1. HgNi₆Mn (#123): SevenNet-l3i5 (machine-learned potential) lowest optical phonon frequency at Γ (imaginary shown as negative) 93.25 cm^-1
2. WRu8 (I4/mmm): HSE03 lowest optical phonon frequency at Γ (imaginary shown as negative) 116.0 cm^-1
3. AlNiRh (#156): GGA-PBEsol lowest optical phonon frequency at Γ (imaginary shown as negative) 75.05 cm^-1
4. Ba4Zn6TlInSn8 (I-42m): PET-OMat-S (machine-learned potential) lowest optical phonon frequency at Γ (imaginary shown as negative) 38.18 cm^-1
5. Ni₂CoGe (#123): DFT-LDA lowest optical phonon frequency at Γ (imaginary shown as negative) 174.8 cm^-1
6. Sn₃Ge₆C (#160): PET-OMAD-S (machine-learned potential) lowest optical phonon frequency at Γ (imaginary shown as negative) 30.50 cm^-1
7. ordered Hg₀.₆Zn₀.₄Se (#8): PET-MAD-S 1.6 (machine-learned potential) lowest optical phonon frequency at Γ (imaginary shown as negative) 22.26 cm^-1
8. V₅BaO₈ (#83): PET-MAD-S 1.6 (machine-learned potential) lowest optical phonon frequency at Γ (imaginary shown as negative) 128.4 cm^-1
9. double perovskite WCdBa₂O₆: r2SCAN meta-GGA lowest optical phonon frequency at Γ (imaginary shown as negative) -82.35 cm^-1
10. Pb₂SrBaSe₄ (#10): PET-MAD-S 1.6 (machine-learned potential) lowest optical phonon frequency at Γ (imaginary shown as negative) 31.85 cm^-1
11. Xe (#194), pressure: 4.5 GPa: PET-OMat-S+D3(BJ) (machine-learned potential) lowest optical phonon frequency at Γ (imaginary shown as negative) 43.16 cm^-1
12. Ru7Pb3 (C2/m): GGA-PBEsol lowest optical phonon frequency at Γ (imaginary shown as negative) -106.2 cm^-1
13. ScSeF (#12): rev-vdW-DF2 lowest optical phonon frequency at Γ (imaginary shown as negative) 86.01 cm^-1
14. ordered Sn₀.₂Si₀.₈C (#160): GFN1-xTB (tight binding) lowest optical phonon frequency at Γ (imaginary shown as negative) 88.37 cm^-1
15. Sn₃ZrS₇Se (#160): MACE-MPA-0 (machine-learned potential) lowest optical phonon frequency at Γ (imaginary shown as negative) 52.20 cm^-1
16. ZrHfSr₃O₇ (#107): MACE-MPA-0+D3(BJ) (machine-learned potential) lowest optical phonon frequency at Γ (imaginary shown as negative) -32.88 cm^-1
17. NaHSe (#11): HSE06 hybrid DFT lowest optical phonon frequency at Γ (imaginary shown as negative) 52.70 cm^-1
18. Co₇Ta₂ (#12): MACE-MPA-0 (machine-learned potential) lowest optical phonon frequency at Γ (imaginary shown as negative) 76.55 cm^-1
19. MgBeCd2Te4 (P3m1): r2SCAN meta-GGA lowest optical phonon frequency at Γ (imaginary shown as negative) 23.74 cm^-1
20. Pd₄MoTi (#12): GGA-PBEsol lowest optical phonon frequency at Γ (imaginary shown as negative) 117.2 cm^-1
21. Ga₄Co₂Sc (#166): MACE-MPA-0 (machine-learned potential) lowest optical phonon frequency at Γ (imaginary shown as negative) 104.7 cm^-1
22. TiRu₄W₃ (#139): GGA-PBEsol lowest optical phonon frequency at Γ (imaginary shown as negative) 102.6 cm^-1
23. C4H4GaI3N2 (P-1): r2SCAN+D3(BJ) lowest optical phonon frequency at Γ (imaginary shown as negative) 19.47 cm^-1
24. C₂H₆N₁₀S₂ (#2), pressure: 1.5 GPa: r2SCAN+D3(BJ) lowest optical phonon frequency at Γ (imaginary shown as negative) 101.2 cm^-1
25. ReRbO₄ (#88): r2SCAN meta-GGA lowest optical phonon frequency at Γ (imaginary shown as negative) 44.98 cm^-1, average high-frequency dielectric constant 2.567, directionally averaged long-wavelength refractive index 1.602, birefringence n∥ − n⊥ relative to the optic axis 0.025
26. ε-FeSi, pressure: 8 GPa: r2SCAN meta-GGA lowest optical phonon frequency at Γ (imaginary shown as negative) 240.3 cm^-1
27. AlPt₂Ti (#225): HSE12s lowest optical phonon frequency at Γ (imaginary shown as negative) -59.36 cm^-1
28. Pd₂Sr₂TeSeO₁₂ (#5): MACE-MPA-0 (machine-learned potential) lowest optical phonon frequency at Γ (imaginary shown as negative) 60.11 cm^-1
29. NiGe₂ (#12): GGA-PBEsol lowest optical phonon frequency at Γ (imaginary shown as negative) 115.0 cm^-1
30. Pt₅Ni₂RuTi₂ (#123): GGA-PBEsol lowest optical phonon frequency at Γ (imaginary shown as negative) 47.42 cm^-1
31. AlTi₄N₄ (#87): GGA-PBEsol lowest optical phonon frequency at Γ (imaginary shown as negative) 168.3 cm^-1
32. Al₃Ga₂NiSc₃ (#189): SevenNet-l3i5 (machine-learned potential) lowest optical phonon frequency at Γ (imaginary shown as negative) 120.2 cm^-1